Simulation summary

[r2SCAN+rVV10] α-cristobalite SiO2(101) with 4.9 single silanols per nm², etch step (*O)3Sn(OH) + HF(g) + H2O(g) → (*O)3SnF + H2O(g) + H2O(g) (HF replacing OH, with H2O as the proton's relay; Sn in place of the reacting Si atom), 1.63 nm² cell (remark: the saddle covers only a later part of the step; charges from the smooth valence density): QTAIM charge of the reacting Sn atom in the transition state = 2.56 e, QTAIM charge of the reacting F atom in the transition state = -0.71 e
[r2SCAN+rVV10] (0001) face of beta-Si₃N₄ carrying 6.0 NH₂ and 6.0 NH groups per square nanometer, etch step (*N)2(*NH)SnF + HF(g) + H2O(g) → (*N)2SnF2···*NH2 + H2O(g) (HF adding across the Sn-N back bond (to *NH), with H2O as the proton's relay; Sn in place of the reacting Si atom), A_cell = 1.50 nm² (remark: charges from the smooth valence density): QTAIM charge of the reacting Sn atom in the transition state = 2.33 e, QTAIM charge of the reacting N atom in the transition state = -1.70 e, QTAIM charge of the reacting F atom in the transition state = -0.79 e, QTAIM charge of the reacting O atom in the transition state = -1.32 e
[r2SCAN+rVV10] hydroxylated rutile SnO2(110), with 4.7 terminal OH and 4.7 bridging OH per nm², reaction (O)2Sn(NMe2)2* + H2O → (O)2Sn(NMe2)(OH)* + HNMe2 (co-reactant's ligand exchange; following O-H* + Sn(NMe2)4 → O-Sn(NMe2)3* + HNMe2 and then O-H* + O-Sn(NMe2)3* → (O)2Sn(NMe2)2* + HNMe2; the grafted Sn is bonded to two O of the surface), 1.29 nm² cell (remark: sensitive to the slab's thickness; the starting fragment isn't quite the equation's): Bader charge of reacting Sn (TS) = 2.33 e, Bader charge of reacting N (TS) = -1.21 e, Bader charge of reacting O (TS) = -1.21 e, Bader charge of reacting H (TS) = 0.57 e